Calculated properties

* wurtzite Al0.67Sc0.33N(0001) film sandwiched between two Pt(111) electrodes under short-circuit boundary conditions, t_FE = 8 cation layers, ordered alloy (minority-cation zigzag chains), Pt (fcc) strained to the FE, abrupt interfaces, single domain: r2SCAN+rVV10 (remark: not checked against measurements) zero-field OOP polarization of the mid-film geometry (layered-hexagonal ref.) 108.1 μC cm⁻², electric displacement D at the film center 109.1 μC cm⁻², out-of-plane strain ε_33 at the film's midplane (reference: bulk at the same in-plane lattice) 0.2 %, mean out-of-plane polar shift between the cation and anion sublattices in the bulk 0.50 Å
* shorted MIM capacitor with a wurtzite AlN(0001) layer and SrIrO3(001) electrodes (IrO2 termination), 8 cation planes thick, cubic perovskite SrIrO3 strained to fit the film, single domain: r2SCAN+rVV10 (remark: not checked against measurements; an electrode reconstructed; an interface reacted) zero-field OOP polarization of the mid-film geometry (layered-hexagonal ref.) 133.7 μC cm⁻², electric displacement D at the film center 132.6 μC cm⁻², out-of-plane strain ε_33 at the film's midplane (reference: bulk at the same in-plane lattice) -0.1 %
* a shorted capacitor of wurtzite Al0.86Sc0.14N (0001) between Mo(111) electrodes, 8 cation planes thick, ordered alloy with zigzag chains of the rarer cation, bcc Mo strained to fit the film, abrupt single-domain model: r2SCAN+rVV10 (remark: not checked against measurements; the electrode is strained by up to 5.8%) zero-field OOP polarization of the mid-film geometry (layered-hexagonal ref.) 123.7 μC cm⁻², electric displacement D at the film center 123.1 μC cm⁻², out-of-plane strain ε_33 at the film's midplane (reference: bulk at the same in-plane lattice) -0.1 %
* a shorted capacitor of polar (Pca21) Hf0.5Zr0.5O2 (001) between Mo(110) electrodes, 8 cation planes thick, ordered alloy, bcc Mo strained to fit the film, abrupt single-domain model, polarization counted from cubic fluorite, with 1 O added for each outermost cation at its top interface, polarized toward the top interface: r2SCAN+rVV10 (remark: not checked against measurements) polarization along the film normal for the mid-film structure at zero electric field, with respect to cubic fluorite 54.1 μC cm⁻², electric displacement D at the film center 54.1 μC cm⁻², out-of-plane strain ε_33 at the film's midplane (reference: bulk at the same in-plane lattice) 0.0 %, mean out-of-plane polar shift between the cation and anion sublattices in the bulk 0.29 Å
* short-circuited Cu(111)/ZrO2(111)/Cu(111) capacitor with the film in the ferroelectric Pca2_1 phase, 6 cation layers thick, fcc Cu strained to match the film, abrupt interfaces, single domain, polarization referenced to cubic fluorite: r2SCAN+rVV10 (remark: not checked against measurements; the electrode is strained by up to 5.3%) polarization along the film normal for the mid-film structure at zero electric field, with respect to cubic fluorite 29.9 μC cm⁻², electric displacement D at the film center 29.4 μC cm⁻², out-of-plane strain ε_33 at the film's midplane (reference: bulk at the same in-plane lattice) 0.0 %
* a shorted capacitor of tetragonal (P4mm) BaTiO3 (001) between SrO-ended SrRuO3(001) electrodes, 17 cation planes thick, ending in TiO2, at -2.2% biaxial strain, cubic perovskite SrRuO3 strained to fit the film, abrupt single-domain model: r2SCAN+rVV10 (remark: not checked against measurements; a band edge is near the Fermi level in r2SCAN+rVV10, so carriers may spill into the film) out-of-plane polarisation P_⊥ (film-centre structure, zero field) 36.3 μC cm⁻²
* a shorted capacitor of wurtzite ZnO (0001) between Pd(111) electrodes, 8 cation planes thick, fcc Pd strained to fit the film, abrupt single-domain model: r2SCAN+rVV10 (remark: not checked against measurements; a band edge is near the Fermi level in r2SCAN+rVV10, so carriers may spill into the film) zero-field OOP polarization of the mid-film geometry (layered-hexagonal ref.) 85.6 μC cm⁻²
* shorted metal-ferroelectric-metal structure of Pca2_1 Hf0.5Zr0.5O2(001) with Ti-terminated TiN(111) as top and bottom electrodes, 8 cation planes thick, ordered alloy, at +2% biaxial strain, rock-salt TiN strained to fit the film, abrupt single-domain model, polarization counted from cubic fluorite: r2SCAN+rVV10 (remark: not checked against measurements; a band edge is near the Fermi level in r2SCAN+rVV10, so carriers may spill into the film) polarization along the film normal for the mid-film structure at zero electric field, with respect to cubic fluorite 41.8 μC cm⁻², electric displacement D at the film center 40.5 μC cm⁻²
* shorted metal-ferroelectric-metal structure of Pca2_1 Hf0.5Zr0.5O2(001) with V-terminated VN(111) as top and bottom electrodes, 8 cation layers, ordered alloy, rock-salt VN strained to match the film, abrupt interfaces, single domain, polarization referenced to cubic fluorite: r2SCAN+rVV10 (remark: not checked against measurements) polarization along the film normal for the mid-film structure at zero electric field, with respect to cubic fluorite 58.9 μC cm⁻², electric displacement D at the film center 59.8 μC cm⁻², out-of-plane strain ε_33 at the film's midplane (reference: bulk at the same in-plane lattice) -0.3 %, mean out-of-plane polar shift between the cation and anion sublattices in the bulk 0.29 Å
* short-circuited Cu(111)/Hf0.5Zr0.5O2(001)/Cu(111) capacitor with a polar Pca2_1 film, idealized single-domain stack with sharp interfaces, ordered alloy film of 8 cation planes, its in-plane lattice imposed on cubic close-packed Cu, polarization taken as the change from cubic fluorite: r2SCAN+rVV10 (remark: not checked against measurements) polarization along the film normal for the mid-film structure at zero electric field, with respect to cubic fluorite 62.1 μC cm⁻², electric displacement D at the film center 63.3 μC cm⁻², out-of-plane strain ε_33 at the film's midplane (reference: bulk at the same in-plane lattice) -0.4 %, mean out-of-plane polar shift between the cation and anion sublattices in the bulk 0.29 Å
* short-circuited Ta(110)/ZrO2(001)/Ta(110) capacitor with a polar Pca2_1 film, 8-cation-layer film, bcc-Ta strained to the film lattice, abrupt monodomain model, polarization referenced to the cubic fluorite phase: r2SCAN+rVV10 (remark: not checked against measurements) polarization along the film normal for the mid-film structure at zero electric field, with respect to cubic fluorite 58.0 μC cm⁻², electric displacement D at the film center 58.5 μC cm⁻², out-of-plane strain ε_33 at the film's midplane (reference: bulk at the same in-plane lattice) -0.3 %, mean out-of-plane polar shift between the cation and anion sublattices in the bulk 0.29 Å
* a shorted capacitor of polar (Pca21) Hf0.5Zr0.5O2 (001) between W(110) electrodes, 8 cation planes thick, ordered alloy, at +2% biaxial strain, bcc W strained to fit the film, abrupt single-domain model, polarization counted from cubic fluorite: r2SCAN+rVV10 (remark: not checked against measurements) polarization along the film normal for the mid-film structure at zero electric field, with respect to cubic fluorite 53.9 μC cm⁻², electric displacement D at the film center 54.9 μC cm⁻², out-of-plane strain ε_33 at the film's midplane (reference: bulk at the same in-plane lattice) -0.4 %, mean out-of-plane polar shift between the cation and anion sublattices in the bulk 0.27 Å
* zero-bias junction of w-AlN(0001) with Si-terminated CoSi2(001) on both sides, 8 cation layers thick, fluorite-structure CoSi2 strained to match the film, single domain with abrupt interfaces: r2SCAN+rVV10 (remark: not checked against measurements; an electrode reconstructed) zero-field OOP polarization of the mid-film geometry (layered-hexagonal ref.) 138.3 μC cm⁻², electric displacement D at the film center 141.1 μC cm⁻², out-of-plane strain ε_33 at the film's midplane (reference: bulk at the same in-plane lattice) 0.3 %
* a shorted capacitor of tetragonal (P4mm) PbTiO3 (001) between Al(001) electrodes, 17 cation planes thick, ending in TiO2, fcc Al strained to fit the film, abrupt single-domain model: r2SCAN+rVV10 (remark: not checked against measurements; carriers spilled into the film in r2SCAN+rVV10, so barriers and fields reflect a pinned band edge, not the interface) out-of-plane polarisation P_⊥ (film-centre structure, zero field) 85.0 μC cm⁻²
* short-circuited Ru(0001)/Hf0.5Zr0.5O2(111)/Ru(0001) capacitor with a polar Pca2_1 film, 6 cation planes thick, ordered alloy, hcp Ru strained to fit the film, abrupt single-domain model, polarization counted from cubic fluorite, with Ta in place of all the outermost cations and 1/2 O added for each outermost cation at its top interface, polarized away from the top interface: r2SCAN+rVV10 (remark: not checked against measurements) polarization along the film normal for the mid-film structure at zero electric field, with respect to cubic fluorite 40.4 μC cm⁻², electric displacement D at the film center 43.2 μC cm⁻², out-of-plane strain ε_33 at the film's midplane (reference: bulk at the same in-plane lattice) 0.0 %, mean out-of-plane polar shift between the cation and anion sublattices in the bulk 0.17 Å
* a shorted capacitor of tetragonal (P4mm) BaTiO3 (001) between Pt(001) electrodes, 17 cation planes thick, ending in BaO, at -2% biaxial strain, fcc Pt strained to fit the film, abrupt single-domain model: r2SCAN+rVV10 (remark: not checked against measurements) out-of-plane polarisation P_⊥ (film-centre structure, zero field) 48.1 μC cm⁻², electric displacement D at the film center 48.7 μC cm⁻², out-of-plane strain ε_33 at the film's midplane (reference: bulk at the same in-plane lattice) 0.4 %, mean out-of-plane polar shift between the cation and anion sublattices in the bulk 0.20 Å